DFT results

## AlF₃/α-AlF₃(01-12) with one AlF₃ unit added, reaction Al* + F* + SiBr4(g) → AlBr* + SiFBr3(g) at the added Al atom (originally bonded to 5 F), 1.92 nm^2 surface supercell
RPBE//r²SCAN+rVV10 results
remark: not checked against measurements
reaction energy for uptake of the ligand: -0.12 eV

## NiCl2(10-14), reaction Ni(SCH3)* + Cl* + CH3SH(g) → Ni(SCH3)2* + HCl(g) at a top Ni atom (originally bonded to 5 Cl), 1.44 nm² cell
RPBE//r²SCAN+rVV10 results
remark: not checked against measurements
reaction energy for uptake of the ligand: 0.36 eV

## fluorinated α-Al2O3(0001), with 15.3 F per nm², reaction Al(acac)2* + F* + Sn(acac)2(g) → Al(acac)3* + SnF(acac)(g) at a top Al atom (originally bonded to 3 O and 3 F), 1.37 nm² cell
RPBE//r²SCAN+rVV10 results
remark: not checked against measurements; a state may be metastable
reaction energy for uptake of the ligand: 0.53 eV

## fluorinated bixbyite In2O3(111), with 3.4 F per nm², reaction InCl* + F* + SiCl4(g) → InCl2* + SiFCl3(g) at a top In atom (originally bonded to 3 O and 3 F), 1.78 nm² cell
r²SCAN+rVV10 results
remark: not checked against measurements; a state may be metastable
reaction energy for uptake of the ligand: -0.86 eV